First-principles data

DFT-r2SCAN gives an O atom (bonded to 1 Ga and 3 Zn; 3.05 Å from the defect) at an O vacancy holding two H (charge 0; as two H on metals; the missing O was bonded to 2 In, 1 Ga and 1 Zn; nearest metals Ga at 1.7 Å, Zn at 2.0 Å, In at 2.2 Å, In at 2.6 Å and Zn at 3.3 Å) in amorphous InGaZnO4 (cooled at 3 K/ps) (remark: such values missed their lab check; a learned potential made the glass) an oxygen-17 quadrupolar coupling C_Q of 2.42 MHz and an asymmetry parameter of the nuclear quadrupole interaction of 0.65.